Li3BiMnO6 (C2) was studied in r2SCAN+U, where its Curie Weiss temperature equals -44 K.

Within r2SCAN, ZrTiPd4 (Cmcm) is found to have an interband ε2 (3 eV) of 22 and an interband ε2 (5 eV) of 10.

Within r2SCAN, Ba4Bi3O11 (Amm2) is found to have a unscreened plasma energy of free electrons of 1.31 eV, a least unscreened plasma energy over polarisations of 0.30 eV, a lowest plasmon of 0.68 eV, an interband onset of 1.43 eV, a width of clear window above plasmon of 0.75 eV and a sunlight absorbed by an opaque piece of 82 %.

NbS2ICl (P-1) was studied in r2SCAN+rVV10, where its hole density of states mass equals 5.7 m_e, its effective density of valence states at 300 K equals 3.4e+20 per cm³ and its distance to the next valence band equals 0.54 eV.

Tc2Cl8F (C2/m) was studied in r2SCAN+rVV10, where its mean Bader basin volume (Tc) equals 11.9 Å³, its mean Bader basin volume (Cl) equals 29.2 Å³ and its mean Bader basin volume (F) equals 13.2 Å³.

SrPb2O2Cl2 (C2/m) was studied in r2SCAN+rVV10, where its hole mass (at 11° from the normal to the ab plane) equals 1.4 m_e, its hole mass (along b) equals 8.3 m_e and its hole mass (at 11° from a) equals 8.7 m_e.

BaBi (P63/mmc) was studied in r2SCAN+rVV10, where its theoretical band gap equals 0.00 eV.

Within r2SCAN, YAgSi2 (Cmcm) is found to have a unscreened plasma energy of free electrons of 3.88 eV, a least unscreened plasma energy over polarisations of 3.61 eV, a lowest plasmon of 14.88 eV, a sunlight absorbed by an opaque piece of 42 %, a daylight through a 10 nm film of 24 % and a width of hyperbolic range of 0.00 eV.

Within r2SCAN, ordered Hf0.5Ti0.5Zn3 (P4/mmm) is found to have a states at the Fermi level per eV per atom of its element (Hf 5d) of 1.53, a states at the Fermi level per eV per atom of its element (Ti 3d) of 1.72 and a states at the Fermi level per eV per atom of its element (Zn 3d) of 0.015.

Ti4C2BiSb (P-6m2) was studied in r2SCAN, where its mean Bader basin volume (Ti) equals 9.9 Å³, its mean Bader basin volume (C) equals 14.6 Å³, its mean Bader basin volume (Bi) equals 28.1 Å³ and its mean Bader basin volume (Sb) equals 26.4 Å³.

Within r2SCAN, SrLa2Au3 (Cmmm) is found to have a theoretical band gap of 0.00 eV.

TaNb2Se2S4 (P3m1) was studied in r2SCAN+rVV10, where its energy of formation equals -1.11 eV/atom.

Rb2MnNp2Te6 (C2/m) was studied in r2SCAN+rVV10, where its electrons per atom (filled shells, Rb 4p) equals 6.0, its band centre from the Fermi level (filled shells, Rb 4p) equals -11.56 eV, its electrons per atom (filled shells, Mn 3d) equals 5.4, its band centre from the Fermi level (filled shells, Mn 3d) equals -3.36 eV, its electrons per atom (filled shells, Np 6d) equals 2.2 and its electrons per atom (filled shells, Np 5f) equals 4.1.

Within r2SCAN, HoSnGe (Cmcm) is found to have an energy of formation of -0.67 eV/atom.

LaCu2 (P6/mmm) was studied in r2SCAN, where its mean Bader charge (La) equals 1.42 e and its mean Bader charge (Cu) equals -0.71 e.

Ta6Co16Ge7 (Fm-3m) was studied in r2SCAN, where its volume equals 12.5 Å³/atom.

Within r2SCAN shifted to the HSE06 gap, Sr3AcRhO6 (R-3c) is found to have a refractive index at 589 nm (across c) of 2.09 and a refractive index at 589 nm (along c) of 2.16.

Rb2CoRh2S4 (Fmmm) was studied in r2SCAN, where its field gradient Vzz (Rb) equals -2.61 ×10²¹ V/m², its field gradient's asymmetry (Rb) equals 0.41, its quadrupole coupling size (Rb) equals 8.41 MHz, its highest NQR line (Rb) equals 4.32 MHz, its field gradient Vzz (Co) equals 5.09 ×10²¹ V/m² and its field gradient's asymmetry (Co) equals 0.21.

Within r2SCAN, Sc2HfNbO (P4/mmm) is found to have a volume of 17.3 Å³/atom.

Within r2SCAN+rVV10 shifted to the HSE06 gap, C11H8Cl2N2OS (P-1) is found to have an onset of direct absorption at 1 per μm of 4.38 eV, a theoretical onset above band gap of 0.03 eV, an onset of direct absorption at 10 per μm of 4.39 eV, a direct absorption at 589 nm of 0.00 per μm and an efficiency of an ideal solar cell 0.5 μm thick by direct absorption of 0.0 %.

Within r2SCAN+rVV10, K2SiP2 (Ibam) is found to have a mean electron mass of 0.76 m_e.

Within r2SCAN+rVV10, Ba2IrCuN (P4/mmm) is found to have a states at Fermi level with spin-orbit coupling of 0.37 per eV per atom.

Within r2SCAN+rVV10, C20H20Cl4CuN14 (P-1) is found to have a nearest neighbours (Cu–Cl) of 2.32 Å.

Within r2SCAN, Th2Fe2Sn2C (C2/m) is found to have a volume of 20.8 Å³/atom.